{"formula": "GaCl₂(H₂O)–OGa(OH)₂(H₂O) + H2O (aqueous Ga–O cleavage, Ga₂O₃ cluster model)", "case": "3 further explicit waters, in pure water, hydrolysis", "xc": "LC-ωPBE-D3(BJ)/SMD//B3LYP-D4", "remark": "this method missed its lab check; the change with temperature is unreliable; the metal has fewer neighbors than in many solids, so may react far more easily than its film; the metal may hold too few waters; ωB97M-V's barriers on metals are below measured ones; forms with a further bridge, which can be much lower, were left out", "log₁₀(k_TST/s⁻¹) per bond (pure H₂O, 80 °C)": 6.9, "log₁₀(k_TST/s⁻¹) per bond (pure H₂O, 160 °C)": 6.1}
{"formula": "hydroxylated α-Al₂O₃(0001) substrate with 5.1 × 10¹⁴ terminal and 5.1 × 10¹⁴ bridging OH groups per cm²", "case": "Cl atom (bonded to Hf; one of 2 alike) of intact adsorbed HfCl4, coverage 0.73 per nm²", "xc": "r2SCAN on r2SCAN+rVV10 geometries", "remark": "a bond of the surface opens", "Cl Bader charge (ground state) [e]": -0.61, "final-state partial charge on Cl from Bader analysis, including the charge of the core hole [e]": 0.09, "adsorbate Bader electron gain in the core-hole state (overstates charge transfer)": 0.14}
{"formula": "amorphous gallium-zinc oxide (1:2 Ga:Zn)", "case": "Zn atom (neighbours O at 1.98, 2.09 and 2.10 Å; H at 1.75 Å; nearest metal Ga at 2.74 Å; 1.68 Å from the defect) at an O vacancy holding one H (charge 0; as H on metal; the missing O was bonded to 2 Ga and 1 Zn; nearest metals Zn at 1.7 Å, Ga at 2.1 Å, Ga at 2.1 Å, Ga at 3.4 Å and Zn at 3.4 Å)", "xc": "r2SCAN", "remark": "not checked against measurements; a learned potential made the glass; it may ionize in a larger cell; the isotropic part lacks core polarization; this form is never the stable one in HSE06", "isotropic ⁶⁷Zn hyperfine coupling constant [MHz]": 39.7, "principal value of A(⁶⁷Zn) with the smallest magnitude [MHz]": 34.5, "intermediate-magnitude principal component of the zinc-67 hyperfine interaction [MHz]": 36.9, "largest-magnitude ⁶⁷Zn A-tensor principal component [MHz]": 47.7}
{"formula": "amorphous InGaZnO4 (cooled at 3 K/ps)", "case": "O atom (bonded to 1 In, 2 Ga and 1 Zn; 3.07 Å from the defect) at an O vacancy holding one H (charge -1; as H on metal; the missing O was bonded to 3 Ga; nearest metals Ga at 1.7 Å, Ga at 2.0 Å, Ga at 2.2 Å, Ga at 3.0 Å and Zn at 3.3 Å)", "xc": "HSE06 on r2SCAN geometries", "remark": "such values missed their lab check; a learned potential made the glass; metals trap two of the electrons, and in HSE06 such forms are almost never as stable as charge +1", "oxygen-17 quadrupolar coupling C_Q [MHz]": -3.61}
{"formula": "bilayer of GaSe-type In2SeTe (Se-In-In-Te from the bottom) in AbbA CbbC stacking", "case": "sites lettered from the bottom, anions in capitals", "xc": "HSE06 on r2SCAN+rVV10 geometries", "remark": "not checked against measurements", "valence band maximum with respect to the top-side vacuum level, at 0.15 of the Γ→K distance [eV]": -5.524, "contribution of layer 1 from the bottom to the valence band maximum [%]": 61, "contribution of layer 2 from the bottom to the valence band maximum [%]": 39, "conduction band edge at Γ with respect to the vacuum level above the slab [eV]": -4.025, "share of the CBM partial charge density in layer 1 from the bottom [%]": 34, "share of the CBM partial charge density in layer 2 from the bottom [%]": 66}
{"formula": "amorphous gallium-zinc oxide (5:1 Ga:Zn)", "case": "O atom (bonded to 2 Ga and 1 Zn; 3.53 Å from the defect) at an O vacancy (charge 0; the missing O was bonded to 3 Ga; nearest metals Ga at 1.2 Å, Ga at 1.7 Å, Ga at 2.6 Å, Ga at 3.1 Å and Ga at 3.1 Å)", "xc": "r2SCAN", "remark": "not checked against measurements; a learned potential made the glass; includes a lasting rearrangement of the glass; with the core hole its sign may differ", "initial-state contribution to the O 1s binding energy shift from the average over O atoms in the defect-free film [eV]": -0.64, "defect-induced initial-state shift in the O 1s binding energy of the same atom [eV]": -0.61}
{"formula": "splitting of Mo(OH)Cl₄* into MoCl₄* and OH* on the Mo₅Si₃(110) surface with silicon as the outermost layer", "xc": "rev-vdW-DF2", "remark": "this method missed its lab check", "intrinsic activation energy of the surface step, from the adsorbed reactant [eV]": 0.28}
{"formula": "α-cristobalite SiO₂(101) surface with 4.9 single silanol groups/nm²", "case": "reaction O-Sn(NMe2)(OH)2* + H2O → O-Sn(OH)3* + HNMe2 (co-reactant's ligand exchange; following O-H* + Sn(NMe2)4 → O-Sn(NMe2)3* + HNMe2 and then O-Sn(NMe2)3* + H2O → O-Sn(NMe2)2(OH)* + HNMe2 and then O-Sn(NMe2)2(OH)* + H2O → O-Sn(NMe2)(OH)2* + HNMe2; the grafted Sn is bonded to one O of the surface), 1.63 nm² cell", "xc": "r2SCAN+rVV10", "remark": "this method missed its lab check on barriers", "Ea (from the adsorbed state) [eV]": 0.22, "TS energy relative to isolated reactants [eV]": -0.54, "E(TS) − E(adsorbed products) [eV]": 0.90, "overall energy barrier including desorption (largest rise from any state to a subsequent one) [eV]": 1.36}
{"formula": "bare monoclinic HfO2(001)", "case": "Cl atom (bonded to Cl, and to Hf of the surface) of intact adsorbed Cl2, coverage 0.95 per nm²", "xc": "r2SCAN+rVV10", "remark": "the surface is metastable, as it has a lower form; partly dissociated, with a bond stretched by over 18%; at best metastable, as a reacted form is lower; a bond of the surface opens", "chlorine–chlorine bond length [Å]": 2.39, "distance from adsorbate Cl to the bonded surface Hf atom [Å]": 2.58, "height z (z = 0 at the top heavy atom of the adsorbate-free surface) [Å]": 2.0}
{"formula": "C", "sg": "Fd-3m", "case": "Be on C's site next to O on C's site, charge 0, atom: Be with 3 C at 1.63 Å and 1 O at 1.68 Å, part of the defect", "xc": "PBEsol ΔSCF on r2SCAN geometries", "remark": "such values missed their lab check, which had only other elements; one k-point can split like atoms by about 0.3 eV", "Be 1s core-level shift with respect to Be_C in the -2 charge state [eV]": 3.44}
{"formula": "the aqueous conversion of [TeO2(C2H4NO2)2(OH)]⁻ (distorted octahedral, singlet, ligand bound by 2 amine N and 1 carboxyl O) to [TeO2(C2H4NO2)(C2H5NO2)(OH)2]⁻ (octahedral, singlet, ligand bound by 1 amine N and 1 carboxyl O, protonated at amine N)", "case": "balanced by liquid water; ligand, in any protonation state: glycinate", "xc": "PBE0-D3(BJ)/SMD//B3LYP-D4 with no outer waters", "remark": "not checked against measurements", "standard Gibbs energy change (ΔG°, 25 °C) [kJ/mol]": 9.9}
{"formula": "an In vacancy with added 2 H near the interface of amorphous Al2O3 on bixbyite In2O3(001)", "case": "3.7 Å into the bixbyite In2O3 from interface 1", "xc": "HSE06", "remark": "one site in one model; a metastable level; this method missed its lab check", "EV-referenced ε(+2/+1) of bixbyite In₂O₃ [eV]": 1.42, "EV-referenced ε(+1/0) of bixbyite In₂O₃ [eV]": 0.55}
{"formula": "non-crystalline Ga₂O₃", "case": "O atom (neighbours Ga at 1.87 Å (which has 4 O), Ga at 1.88 Å (4 O), Ga at 1.92 Å (4 O); 2.56 Å from the defect) at an O vacancy holding one H (charge +1; as H on metal; the missing O was bonded to 3 Ga; nearest metals Ga at 1.9 Å, Ga at 2.2 Å, Ga at 2.6 Å, Ga at 2.7 Å and Ga at 2.9 Å)", "xc": "LAK on r2SCAN geometries", "remark": "such values missed their lab check; a learned potential made the glass", "oxygen-17 quadrupolar coupling C_Q [MHz]": 5.86, "EFG tensor asymmetry": 0.17}
{"formula": "aqueous conversion of [Cr(C2H4NO2)(OH)(H2O)3]⁺ (octahedral, quartet, ligand bound by 1 amine N and 1 carboxyl O) to [Cr(C2H5NO2)(OH)2(H2O)3]⁺ (octahedral, quartet, ligand bound by 1 carboxyl O, protonated at amine N)", "case": "balanced by liquid water; ligand, in any protonation state: glycinate", "xc": "PBE0-D3(BJ)/SMD//B3LYP-D4 with no outer waters", "remark": "not checked against measurements", "standard Gibbs energy change (ΔG°, 25 °C) [kJ/mol]": 30.6}
{"formula": "elementary step Mo(CH₂CHCHCH₂)₂* + * → Mo(CH₂CHCHCH₂)(CH₂CHCHCH)* + H* on Mo(110)", "xc": "optB88-vdW//rev-vdW-DF2", "remark": "the same calculation in rev-vdW-DF2 missed its lab check", "intrinsic activation energy of the surface step, from the adsorbed reactant [eV]": 0.62}
{"formula": "aniline adsorbed on Si(111), with one OH on each top Si atom", "case": "coverage 0.87 per nm², intact", "xc": "rev-vdW-DF2//r2SCAN+rVV10", "remark": "not checked against measurements; an idealized termination", "adsorption energy (negative if bound) [eV]": -0.81}
{"formula": "the gas-phase ligand exchange ZnCl2 + Al(N(CH3)2)3 → Zn(N(CH3)2)Cl + Al(N(CH3)2)2Cl", "xc": "ωB97X-D3(BJ)", "length of the newly formed Zn–N bond in the first product [Å]": 1.80, "Mayer bond order of the new Zn-N bond in the first product": 1.05, "charge on Zn in the first product from Hirshfeld population analysis [e]": 0.55, "length of the newly formed Al–Cl bond in the second product [Å]": 2.10, "MBO of the newly formed Al–Cl bond in product 2": 1.13, "Hirshfeld (stockholder) charge on the second product's Al atom [e]": 0.57}
{"formula": "amorphous In-Zn oxide (In:Zn = 2:1)", "case": "O atom (bonded to 3 In and 1 Zn; 3.59 Å from the defect) at an O vacancy (charge +2; the missing O was bonded to 3 In; nearest metals In at 2.0 Å, In at 2.5 Å, In at 3.4 Å, In at 3.5 Å and In at 3.7 Å)", "xc": "LAK on r2SCAN geometries", "remark": "such values missed their lab check; a learned potential made the glass", "oxygen-17 quadrupolar coupling C_Q [MHz]": 2.07}
{"formula": "amorphous Ga-Zn oxide (Ga:Zn = 2:1)", "case": "Ga atom (bonded to 4 O; 3.29 Å from the defect) at an O vacancy with one H 2.6 Å away (charge -1; as H on metal; the missing O was bonded to 3 Ga; the metals nearest to the vacant site are Ga at 1.4 Å, Ga at 1.6 Å, Ga at 2.2 Å, Ga at 3.4 Å and Zn at 3.4 Å)", "xc": "LAK on r2SCAN geometries", "remark": "such values missed their lab check; a learned potential made the glass; metals trap two of the electrons", "⁷¹Ga quadrupolar coupling constant C_Q [MHz]": -12.4}
{"formula": "h-BN", "case": "pair made of an Al atom occupying a B lattice site and B on the N site, at the measured lattice, charge +1, spin 1/2, about Cs symmetry, nucleus: B with 2 B at 1.59 to 1.60 Å, part of the defect and with the most spin", "xc": "HSE06", "remark": "in a test radical the isotropic part was over 25% off the all-electron value", "isotropic component of the boron-11 hyperfine interaction [MHz]": 195, "b(¹¹B) (A∥ = a + 2b) [MHz]": 28.7}
{"formula": "Ruddlesden-Popper form of Ba₄Ti₃O₁₀", "case": "stress-free, space group Fmm2, the ideal Ruddlesden-Popper cell's axes a ≤ b, single domain at 0 K and fixed strain", "xc": "LDA", "remark": "the same calculation in r2SCAN+rVV10 missed its lab check; functionals disagree over twofold along one direction; the cell is polar, so this may be a frozen ferroelectric's response", "εa(0)": 128, "static dielectric constant along b": 128, "static εr along c": 37.1}
{"formula": "Ni2Al3", "sg": "P-3m1", "case": "Ca on Ni's site, rich limits set by the pure elements or spontaneous vacancies, ignoring other compounds", "xc": "RPBE on r2SCAN geometries", "remark": "not checked against measurements", "defect formation energy of dissolved Ca, Ni-rich chemical potentials, bulk Ca reference [eV]": 4.46, "defect formation energy of dissolved Ca, Al-rich chemical potentials, bulk Ca reference [eV]": 2.97}
{"formula": "ordered Hf₀.₅Zr₀.₅O₂", "sg": "Pc", "case": "pair made of a C atom occupying an O lattice site and a Si atom occupying a Hf lattice site, polar orthorhombic phase, Hf and Zr in alternate (001) planes, charge +1, spin 1/2, on the O site with 2 Hf and 1 Zr at a mean 2.11 Å, about C1 symmetry, nucleus: O with 1 C at 1.44 Å, 1 Hf at 2.13 Å and 2 Zr at 2.26 to 2.87 Å, 1.44 Å from the atom with the most spin", "xc": "r2SCAN on HSE06 geometries", "¹⁷O quadrupole coupling constant [MHz]": -7.64, "Voronoi atomic spin population ρ [electrons]": 0.078}
{"formula": "Si vacancy near the interface of nitrided SiO₂ on the polar faces of 4H-SiC", "case": "3.2 Å into the 4H-SiC from interface 1, the Si face, (0001), of 4H-SiC against nitrided SiO2", "xc": "HSE06", "remark": "one site in one model; the defect moves or rebonds away from this site; a broken-symmetry spin state; this method missed its lab check", "ε(0/-2) − E_VBM, 4H-SiC [eV]": 2.16}
{"formula": "second transition state in the aqueous cleavage of the Ge-N bond of GeF3-NHGe(OH)3 (a cluster model of the oxidised surface of a nitride of Ge) by F⁻", "case": "3 further explicit waters, etchant at 1 mol/L, associative path; at this point: Ge-O forms", "xc": "B3LYP-D4/C-PCM", "internuclear distance of the scissile Ge–N bond to the leaving group [Å]": 1.825, "magnitude of the imaginary frequency ν‡ [cm⁻¹]": 89, "length of the forming Ge–O bond [Å]": 2.957, "angle of the bond being formed to the leaving-group bond [degrees]": 79}
{"formula": "amorphous multicomponent oxide with In, Ga and Zn cations in a mole ratio of 10:1:1", "case": "In atom (bonded to 5 O at 2.02 to 2.18 Å), defect-free, quenched sample 5", "xc": "r2SCAN", "remark": "such values missed their lab check, which had only other elements; a learned potential made the glass", "¹¹⁵In C_Q [MHz]": -157, "EFG tensor asymmetry": 0.81}
{"formula": "a free-standing (101) film of 8 cation layers cut from polar orthorhombic (Pca21) ZrO2", "case": "polar axis c, with 3 HCl taken up on each face per 37 Å² cell", "xc": "r2SCAN on r2SCAN+rVV10 geometries", "remark": "not checked against measurements; includes the effect of the field from its faces' net charge; the bare film is only metastable; it may have no barrier to the lower form; only metastable", "integral adsorption energy per HCl, starting from the uncovered film (negative for exothermic uptake) [eV]": -1.442}
{"formula": "rutile TiO₂", "case": "Hg atom occupying a Ti lattice site, charge -1, spin 1/2, about Ci symmetry, nucleus: Ti with 6 O at 1.83 to 2.00 Å, 3.0 Å from the atom with the most spin, mean of 2 alike", "xc": "HSE06", "remark": "this charge is never the stable one", "isotropic HFCC of titanium-47 [MHz]": 1.00, "A_dip(⁴⁷Ti) (A∥ = A_iso + 2A_dip) [MHz]": -0.11, "quadrupole coupling constant eQV_zz/h for titanium-47 [MHz]": 29.6, "asymmetry parameter of the electric-field-gradient (EFG) tensor": 0.72, "Voronoi atomic spin population ρ [electrons]": -0.010, "s-projected spin magnetization within the atom's PAW sphere [electrons]": -0.001}
{"formula": "amorphous Ta₂O₅ with 4.7 OH groups/nm²", "case": "N atom (in C9H17N2Zr; bonded to 2 C and Zr; one of 2 alike) of the adsorbed product of the step O-H* + ZrCp(NMe2)3 → O-Zr(C5H5)(NMe2)2* + HNMe2, coverage 0.79 per nm²", "xc": "r2SCAN ΔSCF on r2SCAN+rVV10 geometries", "remark": "not checked against measurements; one small patch, and a learned potential made the glass; the surface is metastable, as it has a lower form; the product may have lower forms", "nitrogen 1s core-level binding-energy shift relative to gas-phase CpZr(NMe2)3 N bonded to 2 C and Zr, averaged over 3 atoms [eV]": -0.13, "initial-state part of the N 1s shift (relative to N bonded to 2 C and Zr in gaseous ZrCp(NMe2)3, a mean over 3 such atoms) [eV]": 0.62, "final-state (screening) part of the N 1s shift (relative to N bonded to 2 C and Zr in gaseous ZrCp(NMe2)3, a mean over 3 such atoms) [eV]": -0.75}
{"formula": "elementary step CH₂CCHC* + * → CHCCHC* + H* on Rh(100)", "xc": "rev-vdW-DF2", "remark": "this method missed its lab check", "intrinsic activation energy of the surface step, from the adsorbed reactant [eV]": 0.24}
{"formula": "CoSi₂(111) (Si/Co/Si trilayer termination) + 8.2 N/nm² (adsorbed on the bare surface)", "case": "1.10 nm² cell", "xc": "r2SCAN+rVV10", "remark": "a rebuilt layer, which a real surface needn't reach", "Φ [eV]": 4.67, "work function change relative to the unmodified surface [eV]": -0.66}
{"formula": "an O vacancy with added N near the interface of amorphous SiO2 on amorphous InGaZnO4 (model 2)", "case": "0.5 Å into the amorphous InGaZnO4 from interface 1", "xc": "HSE06", "remark": "one site in one model; the glass itself may hold the carrier; includes a wider rearrangement of the stack; an unsure charge correction; this method missed its lab check", "Et − Ev (+4/0), a-InGaZnO₄ [eV]": 1.72}